1. diamond cubic silicon, Sb–vacancy pair (E center), charge -2, spin 1/2, about D3d symmetry, nucleus: Si with 4 Si at 2.36 Å, 3.84 Å from the atom with the most spin, mean of 6 alike: HSE06 (remark: probably depends on the cell's size; sensitive to the k-mesh) atomic spin population (Voronoi partitioning) 0.002 electrons
2. 4H-silicon carbide, interstitial F neighboring interstitial F, 4H polytype, charge -1, spin 1/2, about Cs symmetry, nucleus: C with 4 Si at 1.85 to 1.89 Å, 2.7 Å from the atom with the most spin: r²SCAN on HSE06 geometries (remark: this charge is never the stable one) atomic spin population (Voronoi partitioning) 0.014 electrons
3. monoclinic HfO2 in P21/c, Mg on Hf's site next to a vacancy of O, charge -1, spin 1/2, on the O site with 3 Hf at a mean 2.08 Å, about C1 symmetry, nucleus: Hf with 6 O at 2.03 to 2.23 Å, with the most spin: HSE06 atomic spin population (Voronoi partitioning) 0.340 electrons, net s-electron spin within the atom's projector augmented-wave sphere 0.007 electrons, PAW-sphere p spin population of the atom 0.009 electrons, N_d↑ − N_d↓ in the atom's PAW sphere 0.150 electrons
4. sinoite (disilicon dinitride oxide), N-site vacancy, charge +2, spin 1/2, about C1 symmetry, nucleus: Si with 1 O at 1.59 Å and 2 N at 1.68 to 1.69 Å, 3.09 Å from the atom with the most spin: PBEsol on HSE06 geometries (remark: this charge is never the stable one) atomic spin population (Voronoi partitioning) 0.256 electrons
5. α-quartz SiO2 in P3221, B on Si's site, charge +1, spin 1, about C2 symmetry, nucleus: Si with 4 O at 1.59 to 1.69 Å, 1.69 Å from the atom with the most spin, mean of 2 alike: HSE06 (remark: a lower, rearranged state exists; HSE06, which gave the structure, may spread the hole too far) atomic spin population (Voronoi partitioning) -0.008 electrons, net s-electron spin within the atom's projector augmented-wave sphere -0.003 electrons, PAW-sphere p spin population of the atom -0.007 electrons, N_d↑ − N_d↓ in the atom's PAW sphere -0.001 electrons